Calculated properties

DFT (PBEsol) predicts that random substitution of molybdenum by antimony in cubic Mo [Im-3m] (3.0 per 100 lattice sites) has a shortest Sb–Sb distance of 2.97 Å, a shortest Sb–Mo distance of 2.69 Å and a shortest Mo–Mo distance of 2.59 Å.